{"formula": "pristine Co(0001)", "case": "surface Co atom (bonded to 9 Co, and to I of the adsorbate; level with the adsorbate-free surface's top heavy atom; one of 3 alike) beside reacted HI (split into I (on Co) and H (on Co)), areal coverage of 1.19 per square nanometer", "xc": "RPBE ΔSCF on r2SCAN+rVV10 geometries", "remark": "its lab check passed, but had no case like this; its calibration, in a metal, may not carry over; other products may be lower; about the mean of a spin-split line", "Co 2p3/2 binding energy (referenced to the Fermi level, calibrated to one measured line) [eV]": 778.10}